First-principles data

CdZn3S2Se2 (space group No. 6), neutral antisite sulfur on the cadmium sublattice, 32-atom host supercell, chemical potentials taken from the elemental phases / DFT-PBEsol / defect formation energy: 3.12 eV